{"compound": "rhombohedral GaInPSb", "space_group": "R3m", "method": "DFT-PBE", "modulus of rigidity (Hill average) [GPa]": 29.77, "polycrystalline Young's modulus (Hill) [GPa]": 74.81, "C11 [GPa]": 96.87, "C12 [GPa]": 31.67, "C13 [GPa]": 24.68, "C33 [GPa]": 105.2}